DFT results

Si(100)-(2×1), with one F on each dimer atom, etch step (*Si)SiF3 → *SiF + SiF2(g) (SiF2 leaving; once the site has reacted with 2 F2; Ge in place of one of the site's Si neighbours), 1.18 nm² cell by HSE06-D3(BJ)//r2SCAN+rVV10 (remark: r2SCAN+rVV10 missed its lab check on barriers) → energy barrier of the back reaction from the adsorbed products 0.13 eV
2×1-reconstructed Si(001) with all other surface sites terminated by H, reaction Ge2H5* + H* → GeH2* + GeH4(g) (elimination from an adsorbed fragment; the group's GeH3 leaves with the other site's H, and its Ge atom bonds to that site) at the two atoms of one dimer (Ge-Ge2H5 and Ge-H), simulation cell of area 2.36 nm² by r2SCAN+rVV10 (remark: not checked against measurements; other bonds change too) → back-reaction barrier from the surface-bound products 0.97 eV
NH$_{2}$/NH-terminated β-Si$_{3}$N$_{4}$(10-10) (4.5 NH$_{2}$/nm², 4.5 NH/nm²), etch step (*N)2SiF2 + HCl(g) → (*N)SiClF2 + *NH (HCl breaking the Si-N back bond; once the site has reacted with 1 HF), in-plane cell area of 1.32 nm² by HSE06-D3(BJ)//r2SCAN+rVV10 with a ωB97M-V cluster correction (remark: r2SCAN+rVV10 missed its lab check on barriers; a higher saddle may lie on the way; the saddle covers only a later part of the step; the saddle covers only part of the step) → E$_{a}$ (reverse) 1.64 eV
monoclinic-phase HfO$_{2}$(-111) with no adsorbates, reaction Sn(NMe2)4 → Sn(NMe2)3* + NMe2* (dissociative adsorption), surface supercell of 1.31 nm² by rev-vdW-DF2//r2SCAN+rVV10 (remark: r2SCAN+rVV10 missed its lab check on barriers; a higher saddle may lie on the way; a lower path may exist; crowded by its periodic images; the saddle covers only a later part of the step; the saddle covers only part of the step) → energy barrier of the reverse step 0.06 eV